Computed values

| compound | symmetry | case | method | remark | result |
|---|---|---|---|---|---|
| the gas-phase reaction Al(MeCp)(CH3)2 → Al(CH3)2 + MeCp | - | - | a collision-limit estimate on PBE0-D3(BJ) with Lindemann falloff | not checked against measurements | upper bound on the rate constant as log10(k/s⁻¹), 300 °C, 100 Pa N₂ -9.1 |
| reaction SiCl4* → SiCl3* + Cl* on Si-terminated PtSi(011) (axes b < a < c) precovered with 15.8 Si per nm² | - | 1.58 nm² of surface per periodic cell | RPBE//rev-vdW-DF2 | the search may have missed a lower arrangement of the layer | transition-state energy referenced to the vapor-phase reactant 1.19 eV; TS energy shift, covered minus clean surface, gas-referenced 0.16 eV |
| AlN(101̄0) slab with each top Al terminated by a single NH₂ and each top N by a single H | - | N atom (in H4HfN2; bonded to 2 H and Hf; accepting an H bond from N; one of 2 alike) of the adsorbed product of the step N-H* + N-Hf(NH2)3* → (N)2Hf(NH2)2* + NH3 (earlier: HfCl4 binds at N-H and loses Cl as HCl, then NH3 replaces the grafted group's Cl with NH2, releasing HCl (three times)), surface concentration Γ = 1.08 nm⁻² | HSE06 ΔSCF on r2SCAN+rVV10 geometries | its lab check passed, but had no case like this; the product may have lower forms | N 1s XPS peak position on a binding-energy scale zeroed at the adsorbate-free surface's vacuum level and calibrated with one measured line 402.23 eV; N 1s binding energy shift relative to the substrate peak 1.29 eV |
| gaseous RhOI2⁻ | - | triplet, anion of: diiodooxorhodium | ωB97X-D3(BJ) | - | vibrational wavenumber in the harmonic approximation (mode 1 out of 6, lowest first) 53 cm-1; vibrational wavenumber in the harmonic approximation (mode 2 out of 6, lowest first) 82 cm-1; vibrational wavenumber in the harmonic approximation (mode 3 out of 6, lowest first) 101 cm-1; vibrational wavenumber in the harmonic approximation (mode 4 out of 6, lowest first) 150 cm-1; vibrational wavenumber in the harmonic approximation (mode 5 out of 6, lowest first) 236 cm-1; vibrational wavenumber in the harmonic approximation (mode 6 out of 6, lowest first) 973 cm-1 |
| reaction MoCp(CO)2(NO)* + O* → MoCp(CO)(NO)* + CO2* on Mo(111) | - | - | harmonic transition-state theory on optB88-vdW//rev-vdW-DF2 | the same calculation in rev-vdW-DF2 missed its lab check on barriers; a much lower path may exist; only an estimate, as no saddle converged | log10 of the site-normalized forward rate constant in s⁻¹ at unit coverages, 200 °C -17.1; log10 of the site-normalized forward rate constant in s⁻¹ at unit coverages, 300 °C -11.9; log10 of the site-normalized forward rate constant in s⁻¹ at unit coverages, 400 °C -8.3; common logarithm of the rate constant of the back reaction in s⁻¹ per site, at 300 °C and unit coverages -9.1 |
| wolfram | Pm3̄n | interstitial O diffusion, rate-limiting transition state for 3D diffusion, O adjacent to 5 W | r²SCAN | - | O Bader charge -1.26 e; QTAIM atomic basin volume of O 7.9 Å3 |
| substrate-free ZrO₂ film 4 cation layers thick, cut parallel to the (110) plane of the tetragonal P42/nmc crystal | - | hkl in the 3.6 × 3.6 × 5.2 Å cell setting, 2 H₂O/26 Å² adsorbed on each face | one-shot HSE06 on r2SCAN+rVV10 orbitals and geometries | the same calculation in r2SCAN+rVV10 missed its lab check; the bare film was held to its symmetry | E_ads per H₂O on the clean slab (negative if exothermic) -1.749 eV |
| Hf₀.₅Zr₀.₅O₂:Cd (Pca2₁, 3.12% cation-site substitution, 1.56% of O sites vacant for charge balance) | - | unstressed, one Zr₁₆Hf₁₅CdO₆₃ SQS, uniform polarization inversion, polar → tetragonal → reversed polar | r2SCAN+rVV10 | not checked against measurements | polarization reversal barrier 49.5 meV per formula unit; energy of the polarization-reversed state with respect to the starting state, for a fixed dopant arrangement 13.1 meV per formula unit; switched charge density along c divided by two (Ps) 49.4 μC cm⁻² |
| amorphous indium gallium zinc oxide with an atomic ratio of In:Ga:Zn = 1:1:2 | - | O atom (bonded to 2 In and 1 Ga; 3.78 Å from the defect) at interstitial H (charge -1; as H on metal; nearest metals In at 1.8 Å, In at 1.9 Å, Zn at 2.2 Å, Zn at 2.9 Å and Zn at 3.2 Å) | LAK on r2SCAN geometries | such values missed their lab check; a learned potential made the glass; usually not the lowest form at this charge; includes a lasting rearrangement of the glass | ¹⁷O quadrupole coupling C_Q (eQV_zz/h) 3.74 MHz |
| aqueous conversion of [LaCl(H2O)7]²⁺ (square antiprismatic, singlet) to [LaCl(H2O)6]²⁺ (capped octahedral, singlet) | - | balanced with H2O(l) | PBE0-D3(BJ)/SMD//B3LYP-D4 with no outer waters | not checked against measurements | standard Gibbs free energy change at 25 °C 4.6 kJ mol⁻¹ |
| breaking of the silicon-silicon bond in SiH₂(OH)-SiH₂OH (a molecular model of silicon) by HF under aqueous conditions | - | associative pathway, 3 additional explicit waters, etchant concentration 1 mol/L | ωB97M-V/SMD//B3LYP-D4 | this method missed its lab check | ΔEel(separated reactants → product complex) -161.3 kJ mol⁻¹ |
| (100) boundary between ferroelectric domains with polarizations 180° apart in tetragonal BaTiO₃ | - | in-plane strain η1 = η2 = -1% (Voigt), polar axis along 3 | r2SCAN+rVV10 | not checked against measurements | γDW 14.2 mJ/m²; domain-wall migration barrier per unit area 59.1 mJ/m²; polarisation change across the domain wall 80.4 μC cm⁻²; interfacial expansion normal to the DW 1 pm; largest Bloch-like polar displacement in the wall 0.000 Å |
| amorphous In-Zn mixed oxide with a molar In-to-Zn ratio of 1:2 | - | O atom (bonded to 1 In and 3 Zn; 2.74 Å from the defect) at an O vacancy holding two H (charge +2; as one H on metal and a hydroxyl; the missing O was bonded to 2 In and 2 Zn; nearest metals Zn at 1.9 Å, In at 2.0 Å, In at 2.3 Å, Zn at 3.0 Å and Zn at 3.5 Å) | HSE06 on r2SCAN geometries | such values missed their lab check; a learned potential made the glass | ¹⁷O quadrupole coupling C_Q (eQV_zz/h) -2.65 MHz |
| low-density amorphous InGaZnO₄ (5.53 g/cm³) | - | O atom (bonded to 1 In, 1 Ga and 1 Zn; to 2 Ga and 3 Zn without the defect; 3.44 Å from the defect) at interstitial H (charge -1; as a hydroxyl; nearest metals Ga at 2.4 Å, Zn at 2.5 Å, Zn at 2.5 Å, Zn at 2.9 Å and Ga at 3.1 Å) | r²SCAN | such values missed their lab check; a learned potential made the glass; it may ionize in a larger cell; metals trap two of the electrons, and in HSE06 such forms are almost never as stable as charge +1; includes a lasting rearrangement of the glass | ¹⁷O quadrupole coupling C_Q (eQV_zz/h) -2.93 MHz; electric-field-gradient (EFG) asymmetry η 0.60 |
| Ce-doped t-ZrO₂ (P42/nmc, 6.25% Ce on cation sites) | - | εxx = εyy = -3% referred to the polar phase's (111) plane, this phase's own lowest-energy orientation, one SQS realization, Zr₃₀Ce₂O₆₄ | r2SCAN+rVV10 | the tetragonal cell is distorted, and is tetragonal only on average | cell volume normalized per cation site 34.87 Å3; average biaxial film stress σf (compressive negative) 0.0 GPa |
| amorphous SiO₂ with 4.1 OH per 100 Å² of surface | - | reaction GeH4 → GeH3* + H* (with the H going to the surface's O, opening one of the surface's Si-O bonds), supercell area 1.45 nm², p_gas = 10 Pa | transition-state theory on ωB97M-V//r2SCAN+rVV10 | r2SCAN+rVV10 missed its lab check on sticking probabilities; one patch of a glass that a learned potential made; the reference surface relaxed to a lower form; the slab has a lower form; with estimated vibrations | log k (base 10, k in s⁻¹) for the surface reaction from the adsorbed state at 250 °C -13.3 |
| ordered Hf₀.₅Zr₀.₅O₂ | Pc | Al_Zr-Vac_O associate, polar orthorhombic phase, Hf and Zr in alternate (001) planes, charge +2, spin 1/2, on the O site with 2 Hf and 2 Zr at a mean 2.19 Å, about C1 symmetry, nucleus: O with 2 Zr at 2.04 to 2.29 Å and 1 Hf at 2.07 Å, 2.61 Å from the atom with the most spin | HSE | - | ¹⁷O isotropic hyperfine coupling constant -16.1 MHz; anisotropic part b of the ¹⁷O hyperfine interaction (A∥ = a_iso + 2b) -11.5 MHz; ¹⁷O nuclear quadrupole coupling e²Qq/h 1.65 MHz; EFG asymmetry (Vxx − Vyy)/Vzz 0.67; spin density integrated over the atom's Voronoi cell 0.065 electrons; s-orbital spin population in the atom's PAW sphere 0.002 electrons |
| clean (111) facet of Cu | - | (dimethylamino)dimethyl(octyl)silane adsorbed, cell footprint 1.48 nm² | transition-state theory on r2SCAN+rVV10 | crowded by its periodic images | molecular desorption activation energy from the local Arrhenius slope at 250 °C 1.81 eV; log10 of the attempt frequency for molecular desorption in s⁻¹ at 250 °C 20.7; log10 of the molecular desorption rate constant in s⁻¹ at 150 °C -1.0; log10 of the molecular desorption rate constant in s⁻¹ at 250 °C 3.2; log10 of the molecular desorption rate constant in s⁻¹ at 350 °C 6.0; log10 of the molecular desorption rate constant in s⁻¹ at 450 °C 8.0 |
| Al3Zr | Pm-3m | 0.2 at.% excess Zr | r2SCAN + dilute-defect thermodynamics | this method missed its lab check on diffusion in compounds | apparent activation energy for diffusion by the Al vacancy mechanism at 300 °C, including vacancy formation and migration 1.40 eV; apparent activation energy for diffusion by the Zr vacancy mechanism at 300 °C, including vacancy formation and migration 5.08 eV; total effective activation energy Q for diffusion by the Al antisite/vacancy defect pair at 300 °C, sum of formation and migration terms 7.79 eV; total effective activation energy Q for diffusion by the Zr antisite/vacancy defect pair at 300 °C, sum of formation and migration terms 1.46 eV; effective activation energy for diffusion via the Al interstitial at 300 °C (formation + migration) 3.69 eV; effective activation energy for diffusion via the Zr interstitial at 300 °C (formation + migration) 4.68 eV |
| β-Si₃N₄(0001) with 6.0 Cl and 6.0 NH per nm² and adsorbed NH₃ | - | adsorbed as the whole molecule, 0.67 per square nanometre | r2SCAN+rVV10 | - | net Bader charge of the adsorbate 0.01 e; adsorbate-induced shift of the vacuum level -0.32 eV |
| NiSi | Pnma | free-standing 0.67 nm thick (010) film, 4 atomic layers | r²SCAN | - | relaxed interlayer distance between layers 1 and 2 from the top 1.564 angstrom; relaxed interlayer distance between layers 2 and 3 from the top 1.677 angstrom; relaxed interlayer distance between layers 3 and 4 from the top 1.564 angstrom |
| host Zn-O bond close to the interface of an amorphous HfO₂ film on amorphous InGaZnO₄ | - | 0.4 Å into the amorphous HfO2 from interface 1, total charge 0, reaction: Zn-O + H2O → Zn-OH + H-O | r2SCAN+rVV10 | one path at one site in one model; not checked against measurements | IS energy referenced to the separated reactants, neutral site and gas-phase H₂O -0.87 eV; transition-state energy relative to the isolated neutral site and gas-phase H₂O 0.48 eV; EFS relative to neutral site + H₂O(g) -1.01 eV |
| Ce-doped Pbcn Hf₀.₅Zr₀.₅O₂ (6.25 cat.% Ce) | - | εxx = εyy = -1% referred to the polar phase's (001) plane, this phase's own lowest-energy orientation, one SQS realization, Hf₁₅Zr₁₅Ce₂O₆₄ | r²SCAN | not checked against measurements | energy above the polar Pca2_1 film 39.6 meV per formula unit |
| Ru | P63/mmc | close-packed steps (A and B in turn) on the (0001) surface, unreconstructed, one layer high, from the vicinal (01-19) surface with terraces 10.5 Å wide, mean of two alternating steps, mean over the Ru atoms with 9 neighbours within 3.15 Å | GGA-PBEsol | - | z − z_bulk (z along the outward normal of the vicinal surface) -0.07 angstrom; average bond length change relative to bulk -1.2 %; εd − EF (occupied states only) -2.80 eV |